Computed values

1. amorphous oxide of Ga and Zn in the atomic ratio 5:1, Ga atom (bonded to 4 O; 3.07 Å from the defect) at an O vacancy (charge +2; the missing O was bonded to 3 Ga; nearest metals Ga at 2.0 Å, Ga at 2.2 Å, Ga at 2.2 Å, Ga at 3.1 Å and Ga at 3.6 Å): LAK on r2SCAN geometries (remark: such values missed their lab check; a learned potential made the glass) quadrupole interaction constant C_Q of the ⁷¹Ga nucleus -23.7 MHz
2. the gas-phase dissociative electron attachment e⁻ + Se(NH2)(NHtBu) → Se(NH2) + NHtBu⁻: B2GP-PLYP-D3(BJ)//ωB97X-D3(BJ) (remark: not checked against measurements) thermochemical threshold at 0 K 1.43 eV
3. NbSi2 (space group P6222), H interstitial (H_i), 1 bar H2 atmosphere, in the absence of compound formation: PBEsol on rescaled r2SCAN geometries (remark: not checked against measurements) log10 of the equilibrium concentration of dissolved H in atoms per host atom at 100 °C -11.8, log10 of the equilibrium concentration of dissolved H in atoms per host atom at 400 °C -8.2, log10 of the equilibrium concentration of dissolved H in atoms per host atom at 800 °C -6.5
4. α-quartz GeO2, O-site vacancy (VO), net magnetization 0 μB (q = +2), 1 μB (q = +1): r2SCAN meta-GGA (remark: one charge is never the lowest (negative U); from an extrapolated curve; such values missed their lab check) structural relaxation energy of the q = +1 state from the atomic positions of the q = +2 state 3.64 eV
5. amorphous mixed oxide of indium, gallium and zinc in the atomic proportions 3:2:1, O atom (bonded to 1 Ga and 2 Zn; 2.64 Å from the defect) at an O vacancy holding one H (charge -1; as H on metal; the missing O was bonded to 2 In, 1 Ga and 1 Zn; nearest metals Ga at 1.6 Å, In at 2.1 Å, In at 2.2 Å, Zn at 2.9 Å and Zn at 3.0 Å): HSE06 on r2SCAN geometries (remark: such values missed their lab check; a learned potential made the glass; it may ionize in a larger cell; metals trap two of the electrons, and in HSE06 such forms are almost never as stable as charge +1) ¹⁷O quadrupolar coupling constant C_Q 5.48 MHz
6. MoO2Br2 adsorbed on Si-terminated Mo3Si(110) precovered with 16.3 O per nm², 1.35 nm² cell: r2SCAN+rVV10//rev-vdW-DF2 (remark: the same calculation in rev-vdW-DF2 missed its lab check on clean surfaces; the surface itself rearranges; the layer rearranges into a lower form than its reference; it may split as it lands; the layer has a lower arrangement that the search missed; the search may have missed a lower arrangement of the layer; may include a further rebuilding of the surface) adsorption energy, with more negative values meaning stronger binding -3.35 eV
7. the reaction Al(C2H5)2(EtCp)* → Al(C2H5)(EtCp)* + C2H5* on Al/Ru-terminated RuAl(110): optB88-vdW//rev-vdW-DF2 (remark: the same calculation in rev-vdW-DF2 missed its lab check; an adsorbate's ring lies on the surface, and has nearly left its metal) ETS − EIS, with the adsorbed reactant as initial state 0.08 eV
8. CoSn (space group P6/mmm), slip by [0001] on (11-20), between atomic planes 1.31 Å apart: LDA on r2SCAN geometries (remark: not checked against measurements) unstable SFE with out-of-plane relaxation only 2443 mJ/m²
9. aqueous conversion of [Hf(C6H10NO4)(OH)(H2O)2] (pentagonal bipyramidal, singlet, ligand bound by 2 alcohol O, 1 amine N and 1 carboxyl O) to [Hf(C6H11NO4)(OH)2] (octahedral, singlet, ligand bound by 1 alcohol O, 1 alcohol OH, 1 amine N and 1 carboxyl O, protonated at coordinated alcohol O), balanced by liquid water; ligand, in any protonation state: bicinate: ωB97M-V/SMD//B3LYP-D4 with 12 explicit outer waters and a learned potential's vibrations (remark: not checked against measurements; unsure by about 10 kJ/mol) ΔG⦵ at 25 °C 37.0 kJ/mol
10. amorphous oxide of In and Ga in the atomic ratio 1:1, Ga atom (neighbours O at 1.85, 1.86 and 1.86 Å; nearest metal Ga at 3.05 Å; 1.95 Å from the defect) with the most spin in its sphere at an O vacancy holding one H (charge 0; as H on metal; the missing O was bonded to 2 In and 1 Ga; nearest metals Ga at 2.0 Å, In at 2.0 Å, In at 2.1 Å, In at 3.7 Å and Ga at 3.7 Å): LAK on r2SCAN geometries (remark: not checked against measurements; a learned potential made the glass; it may ionize in a larger cell; the isotropic part lacks core polarization; this form is never the stable one in HSE06) Fermi contact term of the ⁶⁹Ga nucleus 3017 MHz, ⁶⁹Ga hyperfine tensor principal component with the smallest absolute value 2945 MHz, principal ⁶⁹Ga hyperfine coupling constant of intermediate magnitude 2945 MHz, largest-magnitude principal component of the gallium-69 hyperfine interaction 3159 MHz
11. reaction NiCp(NO)* → Ni(cyclo[CCHCHCHCH])(NO)* + H* on Ni/Si-terminated NiSi(111) precovered with 7.8 Ni per nm², 1.16 nm² surface supercell: rev-vdW-DF2 (remark: this method missed its lab check on clean surfaces' barriers) ETS − EIS, with the adsorbed reactant as initial state 0.76 eV, ETS − E(gas-phase reactant) -2.50 eV
12. Al2SbAs (space group P-4m2), interstitial Mo, an ordered alloy: DD-RSH-CAM (remark: a lower state may be missing; spin-orbit coupling matters here, and is left out; less sure for a partly filled d or f shell; a charge may not be stable; this method missed its lab check) double donor level (+2/+1) above Ev 0.22 eV, double donor level (+2/+1) below Ec 1.20 eV
13. amorphous mixed oxide of indium, gallium and zinc in the atomic proportions 1:1:4, O atom (bonded to 1 Ga and 2 Zn; 3.68 Å from the defect) at an O vacancy with one H 2.9 Å away (charge -1; as H on metal; the missing O was bonded to 4 Zn; the metals nearest to the vacant site are Zn at 1.1 Å, Zn at 1.6 Å, Zn at 2.2 Å, Zn at 3.2 Å and Zn at 3.3 Å): r2SCAN meta-GGA (remark: not checked against measurements; a learned potential made the glass; metals trap two of the electrons, and in HSE06 such forms are almost never as stable as charge +1; includes a lasting rearrangement of the glass; without the cell's charged background, about 0.2 eV higher per unit of positive charge; with the core hole its sign may differ) O 1s XPS binding energy shift (initial-state approximation) referenced to the mean of all O sites in the defect-free film 0.39 eV, O 1s binding energy shift in the initial-state approximation, relative to the same atom without the defect 0.12 eV
14. the reaction HCOOH* → HCO* + OH* on Ir(111) precovered with 1.2 (EtCp) per nm², 1.61 nm² cell: optB88-vdW//rev-vdW-DF2 (remark: not checked against measurements) reaction energy for separately adsorbed reactants and products 0.02 eV
15. CH3OH* → CH3O* + H* on Ru(0001) precovered with 5.9 CH3/nm², 1.02 nm² surface supercell: harmonic transition-state theory on optB88-vdW//rev-vdW-DF2 (remark: the same calculation in rev-vdW-DF2 missed its lab check on clean surfaces' barriers) log10(k1/s⁻¹), forward step, T = 200 °C 9.0, log10(k1/s⁻¹), forward step, T = 300 °C 9.8, log10(k1/s⁻¹), forward step, T = 400 °C 10.3, 300 °C reverse rate constant per site at unit coverages, log10(k/s⁻¹) 3.6
16. elementary step Ni(CH3N(CH2)CH2CH2N(CH3)CH3)_ad → Ni_ad + CH3N(CH2)CH2CH2N(CH3)CH3_ad on aluminum-terminated Ni2Al3(10-11): optB88-vdW//rev-vdW-DF2 (remark: this method puts whole depositions too far uphill) reaction energy for separately adsorbed reactants and products 0.00 eV
17. the reaction C2H5* → CH3CH* + H* on Rh(100): harmonic transition-state theory on rev-vdW-DF2 (remark: this method missed its lab check on barriers) log10(k1/s⁻¹), forward step, T = 200 °C 11.1, log10(k1/s⁻¹), forward step, T = 300 °C 11.5, log10(k1/s⁻¹), forward step, T = 400 °C 11.7, 300 °C reverse rate constant per site at unit coverages, log10(k/s⁻¹) 7.4
18. Ta2C (space group P-3m1), O interstitial (O_i), p(H2O) = p(H2) = 1 bar, assuming no compound formation: r2SCAN+rVV10 on rescaled r2SCAN geometries (remark: not checked against measurements; beyond the dilute limit, so only a formal value) log10 of the equilibrium concentration of dissolved O in atoms per host atom at 100 °C -1.7
19. monoclinic HfO2(001) on amorphous SiO2, added F atom (bonded to 2 Hf at 2.06 to 2.08 Å with an angle of 149°; 0.8 Å into the monoclinic HfO2 from the interface) at an O vacancy with added 2 F (charge -2; 0.2 Å into the amorphous SiO2 from the interface) in a stack: PBEsol ΔSCF on HSE06 geometries (remark: atoms' shifts narrowly missed their lab check; one small model of the interface; atoms move off their sites) core-level F 1s binding energy (from the valence band maximum of monoclinic HfO2, calibrated to one measured line) 682.71 eV
20. the reaction CHCHCCHC* → CHCCHC* + CH* on Si-terminated HfSi(210) (axes b < c < a): harmonic transition-state theory on optB88-vdW//rev-vdW-DF2 (remark: the same calculation in rev-vdW-DF2 missed its lab check on barriers) log10(k1/s⁻¹), forward step, T = 200 °C -2.2, log10(k1/s⁻¹), forward step, T = 300 °C 0.5, log10(k1/s⁻¹), forward step, T = 400 °C 2.5, 300 °C reverse rate constant per site at unit coverages, log10(k/s⁻¹) 5.2
21. bare 4H-SiC (11-20) slab, removal of one surface atom as Si(g), surface unit cell of 1.07 nm²: RPBE//r2SCAN+rVV10 (remark: not checked against measurements; an upper bound) energy of removal at the most favourable site found, using surface ligands where any are needed 6.17 eV
22. zinc-blende GaAs, pair made of a Ga-site vacancy and Si incorporated on the Ga sublattice (VGa–SiGa), charge 0, spin 1, about C1 symmetry, nucleus: As with 1 Si at 2.36 Å and 2 Ga at 2.46 to 2.48 Å, 3.9 Å from the atom with the most spin: PBEsol on HSE06 geometries (remark: the ground state is unsure) spin-up minus spin-down electron count in the atom's Voronoi cell 0.069 electrons
23. reaction Zr(N(CH3)2)2* + H* → Zr(N(CH3)2)* + HN(CH3)2* on Al-terminated D023-ZrAl3(110): RPBE//rev-vdW-DF2 (remark: this method puts whole depositions too far uphill) reaction energy for separately adsorbed reactants and products 0.11 eV
24. the first intermediate in the aqueous cleavage of the Si-O bond of Si(OSiH3)(OH)2-OH (a cluster model of SiO2) by two HF, 3 further explicit waters, etchant at 1 mol/L, its parts already together, associative path; at this point: adduct: ωB97M-V/SMD//B3LYP-D4 Si-O Wiberg bond order (bond to the leaving group) 0.65, q_IAO(central Si) 1.92 e, IAO atomic charge on the departing O atom -0.86 e, Wiberg bond index (WBI) for the new Si-F bond 0.50